Simulation summary

[RPBE on rescaled r2SCAN geometries] Mo (Im-3m), W_Mo-H_i pair, 108-site supercell, 5.30 Å apart, sharing no host neighbours, H beside 4 Mo (remark: not checked against measurements): binding energy (positive if they attract) = 0.002 eV
[r2SCAN] Ni1 Si1 (Pnma), H_i-O_Ni defect pair (O off-center), MnP type structure, 96-site supercell, 2.32 Å apart, sharing no host neighbours, H beside 1 Ni and 1 Si, O beside 3 Si (remark: not checked against measurements; may include binding to the vacancy beside O): binding energy (positive if they attract) = 0.422 eV
[RPBE on rescaled r2SCAN geometries] Ru (P63/mmc), Cu_Ru–S_Ru defect pair, 96-site supercell, 2.99 Å apart, on lattice sites 2.65 Å apart, sharing 2 host neighbours (remark: the same calculation in r2SCAN missed its lab check on indium's pairs in Cu and Ag): binding energy (positive if they attract) = 0.370 eV